Calculated properties

Calculations on a (001)-oriented ferroelectric KNbO3 film (P4mm) sandwiched between short-circuited TiC(001) electrodes (16 cation planes thick, ending in NbO2 below and KO above, rock-salt TiC strained to fit the film, abrupt single-domain model) with r2SCAN+rVV10 (remark: not checked against measurements; the electrode is strained by up to 8.1%; sensitive to the k-mesh; carriers spilled into the film in r2SCAN+rVV10, so barriers and fields reflect a pinned band edge, not the interface) yield a Δ[(φn,top + φn,bottom)/2] between polarization states (up − down) of -0.07 eV. Calculations on the wurtzite polymorph of ZnO ((0001) film at -1% biaxial strain, uniform polarization reversal through the layered hexagonal structure) with GGA-PBEsol (remark: the same calculation in r2SCAN+rVV10 missed its lab check; real films switch at far lower fields) yield an intrinsic coercive field for forward switching, from the steepest slope of the energy path of 33.7 MV/cm and an intrinsic coercive field from the maximum slope of the switching path, backward of 33.7 MV/cm. With rev-vdW-DF2, we obtain for Mo(CH3C(CH2)(CH3)N) on the Mo(111) surface a minimum Mo(ads)-Mo(surf) bond distance of 2.44 Å, a shortest interfacial C–Mo bond, adsorbate C to surface Mo of 2.42 Å, a shortest interfacial N–Mo bond, adsorbate N to surface Mo of 2.06 Å, a Mo–C bond length in the adsorbate of 2.31 Å, a largest C-C bond length inside the adsorbate of 1.56 Å and a Mo–N bond length in the adsorbate of 2.10 Å. With r2SCAN-D4//ωB97X-D3(BJ), we obtain for the gas-phase dissociative ionization e⁻ + F2 → F⁺ + F + 2 e⁻ (parent molecule: fluorine) a thermochemical onset at 0 K of 19.12 eV. With TASK on r2SCAN+rVV10 geometries, we obtain for a zero-bias MIM junction of FE Hf0.5Zr0.5O2(001) (Pca2_1) with W(110) on both sides (8 cation planes thick, ordered alloy, bcc W strained to fit the film, abrupt single-domain model, polarization counted from cubic fluorite, with 1/2 O removed and 1/2 F added for each outermost cation at its top interface) (remark: not checked against measurements; such voltages were far off in lab checks, mostly with the wrong sign) a built-in potential at zero displacement field (top minus bottom electron barrier) of -0.18 V. With r2SCAN on r2SCAN+rVV10 geometries, we obtain for an F atom (bonded to Ge) of intact adsorbed GeF4 on clean Cu(111) surface (coverage 1.14 per nm²) (remark: at best metastable, as a reacted form is lower) a Bader atomic charge q(F) in the electronic ground state of -0.69 e, a net Bader charge of the core-ionized fluorine atom, core-hole charge included of 0.01 e and an adsorbate Bader electron gain in the core-hole state (overstates charge transfer) of 0.59. With r2SCAN+rVV10 with HSE06 band edges, we obtain for substitutional P on the Mo site in rhombohedral MoS2 (remark: such peaks were too low in GaN; this method missed its lab check on levels) an emission maximum assuming radiative electron capture by a center of charge 0 of 1.00 eV. With HSE06 on r2SCAN geometries, we obtain for heavily antimony-doped 3C-SiC (F-43m) with 1.56% carbon-site substitution (7.6×10²⁰ cm⁻³) (periodic array of neutral dopants, at the undoped r2SCAN lattice, no spin-orbit coupling) (remark: not checked against measurements) an EF − EC (rigid-band approximation, undoped host at the same electron concentration) of 0.431 eV and a rigid-band density of states at the Fermi level of the undoped host at the same electron concentration of 2.8e+21 per eV per cm³. With r²SCAN, we obtain for substitutional Sb on the Ga site in α-GaN (net spin 1 μB at charge +1 and 0 μB at charge 0) (remark: such energies were too low in their lab check) a vertical electron photoionization energy of the defect in charge state 0 of 1.42 eV and a vertical transition energy for radiative hole capture, initial charge state 0 of 0.94 eV. Calculations on Au at an interstitial site in 4H-SiC (net spin 1 μB at charge 0 and 0 μB at charge -1, in a metastable form at charge 0) with HISS (remark: one charge is never the lowest (negative U); such values missed their lab check) yield a relaxation energy in charge state 0, from the equilibrium geometry of charge state -1 of 0.52 eV, an electron–phonon coupling strength (Huang–Rhys factor) in charge state 0, from the geometry of charge state -1 of 12, a ħω_eff, charge state q = 0, along the 0/-1 configuration coordinate of 38 meV, a relaxation energy in charge state -1, from the equilibrium geometry of charge state 0 of 0.49 eV, an electron–phonon coupling strength (Huang–Rhys factor) in charge state -1, from the geometry of charge state 0 of 11 and a ħω_eff, charge state q = -1, along the 0/-1 configuration coordinate of 40 meV. With r2SCAN with semicore states, we obtain for an In atom (bonded to 6 O at 2.07 to 2.49 Å) in amorphous In-Ga-Zn oxide (In:Ga:Zn = 2:1:2) (defect-free, quenched sample 3) (remark: such values missed their lab check, which had only other elements; a learned potential made the glass) a ¹¹⁵In quadrupole coupling C_Q (eQV_zz/h) of -279 MHz. Calculations on RuAl (110) surface, bare before adsorption, with 8.0 × 10¹⁴ I atoms/cm² adsorbed (1.00 nm² cell) with r2SCAN+rVV10 (remark: from a provisional projection; r2SCAN+rVV10's magnetism here may be an artefact) yield a back-bond strength as mean ICOHP before modification, Ru–Al bonds that stay intact at surface Ru bonding to 2 added I of -1.94 eV and a back-bond strength as mean ICOHP after modification, intact Ru–Al bonds of surface Ru bonded to 2 added I of -1.68 eV. With r²SCAN, we obtain for a C vacancy near the interface of SiO2 on 4H-SiC(11-20) (0.8 Å into the 4H-SiC from interface 2, at a site bonded to 1 O + 3 Si, Fermi level at the VBM of 4H-SiC, against graphite) (remark: one site in one model; the defect moves or rebonds away from this site; not checked against measurements) an E^f (q = +2) of -3.54 eV and an E^f (q = +1) of -1.71 eV. Calculations on the reaction GeH4 → GeH3* + H* (with the H going to the surface's O) on amorphous Al2O3 surface bearing 7.2 OH groups per nm² (1.11 nm² cell) with HSE06-D3(BJ)//r2SCAN+rVV10 (remark: r2SCAN+rVV10 missed its lab check on barriers; one patch of a glass that a learned potential made; the slab has a lower form) yield an ETS relative to the separated reactants of 1.08 eV. With GGA-PBEsol, we obtain for hexagonal wurtzite Al0.67Sc0.33N with a cation-site Hf fraction of 2.08% and an anion-site C fraction of 2.08% (stress-free, one quasi-random Al31Sc16HfCN47 cell) (remark: the same calculation in r2SCAN+rVV10 missed its lab check) an ε∞,⊥ of 5.56 and an εzz^∞ (z ∥ c) of 5.93. With HSE, we obtain for BaIrP (#198) (r2SCAN structure) a ballistic conductance per unit area across the (001) plane of 0.183 ×10¹⁵ S/m², a ballistic conductance per unit area across the (110) plane of 0.191 ×10¹⁵ S/m² and a ballistic conductance per unit area across the (111) plane of 0.202 ×10¹⁵ S/m². Calculations on t-phase (P42/nmc) ZrO2 with Ge dopants on 12.5% of cation sites filling adjacent cation planes in turn, planes normal to b in the polar phase (stress-free, Zr28Ge4O64 cell) with GGA-PBEsol (remark: the same calculation in r2SCAN+rVV10 missed its lab check) yield a mean static k value at fixed strain of 31.3, a minimum principal static dielectric constant (clamped, constant strain) of 24.6, an intermediate principal component of the static permittivity tensor (clamped) of 32.4 and a largest principal static dielectric constant at fixed strain of 37.0. Calculations on the reaction SiCl4 → SiCl3* + Cl* on bare Si0.5Ge0.5(100) slab whose surface dimers are buckled with p(2×2) periodicity (1.22 nm² cell) with r2SCAN+rVV10 (remark: one random arrangement of the alloy; the saddle covers only part of the step) yield a Si–Ge separation at the saddle point for the bond that forms of 2.80 Å, a Cl–Si separation at the saddle point for the bond that forms of 3.80 Å, a Si–Cl separation at the saddle point for the bond that breaks of 2.07 Å and a lower bound on the magnitude of the imaginary vibrational frequency at the transition state of 54 cm-1. Calculations on the reaction Mo(CO)6 → Mo(CO)5* + CO (neutral ligand's displacement) on monoclinic HfO2(-111) ALD starting surface with 2.3 terminal hydroxyls and 2.3 bridging hydroxyls (OH) per nm² (1.31 nm² cell) with r2SCAN+rVV10 (remark: not checked against measurements; the barrier may be largely the molecule's release from another site) yield an ETS relative to separated reactants of 0.23 eV and a ΔE‡_rev (adsorbed products) of 0.82 eV. With r2SCAN ΔSCF, we obtain for an O atom (neighbours Ga at 1.79 Å (which has 4 O), Ga at 1.89 Å (3 O), Ga at 2.00 Å (5 O); 2.77 Å from the defect) at an O vacancy holding one H (charge +1; as H on metal; the missing O was bonded to 2 In and 2 Ga; nearest metals In at 2.2 Å, Ga at 2.4 Å, Ga at 2.4 Å, In at 2.8 Å and Ga at 3.4 Å) in amorphous In-Ga-O with In:Ga = 1:1 (remark: not checked against measurements; a learned potential made the glass; without the cell's charged background, about 0.2 eV higher per unit of positive charge) an O 1s core-level binding energy shift relative to the O average in the defect-free film of 0.49 eV. Calculations on conversion of the ring species cyclo[C(CCH2)CCHCHCH]* to cyclo[C(CCH)CCHCHCH]* with release of H* onto Al/Ni-terminated NiAl(110) with RPBE//rev-vdW-DF2 yield an energy barrier for the surface reaction from the adsorbed initial state of 0.89 eV. With rev-vdW-DF2, we obtain for Ir(C2H4) adsorbed on the Ir(111) surface a minimum Ir(ads)-Ir(surf) bond distance of 2.45 Å, an Ir–C bond length in the adsorbate of 2.12 Å, a C–H bond length in the adsorbate of 1.09 Å and a length of the C–C bond in the adsorbed state of 1.43 Å. Calculations on the reaction CH3NHCH2* → CH3NHCH* + H* on Rh(111) with harmonic transition-state theory on optB88-vdW//rev-vdW-DF2 (remark: the same calculation in rev-vdW-DF2 missed its lab check on barriers) yield a 200 °C forward rate constant, log10(k/s⁻¹) of 8.2, a 300 °C forward rate constant, log10(k/s⁻¹) of 9.0, a 400 °C forward rate constant, log10(k/s⁻¹) of 9.6 and a log10 of the backward rate constant in site⁻¹ s⁻¹ at 300 °C and unit coverages of 7.7. With r2SCAN+rVV10 + harmonic transition-state theory on rescaled r2SCAN geometries and vibrations, we obtain for migration of the H interstitial in Zr (#194) (no tunneling, in the slowest direction, nearly isotropic) (remark: the same calculation in r2SCAN missed its lab check on activation energies) a base-10 logarithm of the diffusivity D (m²/s) at 100 °C of -12.7, a base-10 logarithm of the diffusivity D (m²/s) at 400 °C of -9.8, a base-10 logarithm of the diffusivity D (m²/s) at 800 °C of -8.5, an activation energy for diffusion from the Arrhenius slope at 400 °C of 0.48 eV and a log10 of the diffusion pre-exponential factor D0 (m²/s) at 400 °C of -6.3.